{"compound": "BCaO₅Ta", "space_group": "C2/c", "method": "DFT-r2SCAN", "remark": "has imaginary modes; without LO-TO splitting", "top optical phonon [cm⁻¹]": 1006}
{"compound": "H₃Ho", "space_group": "P3̄c1", "method": "DFT-r2SCAN", "remark": "has imaginary modes; without LO-TO splitting", "top optical phonon [cm⁻¹]": 1416}
{"compound": "AgPo₂Sc", "space_group": "P3̄m1", "method": "r2SCAN+rVV10", "remark": "without LO-TO splitting", "top optical phonon [cm⁻¹]": 213}
{"compound": "BiRuO5", "space_group": "P1", "method": "r2SCAN+rVV10", "remark": "has imaginary modes; without LO-TO splitting", "top optical phonon [cm⁻¹]": 816}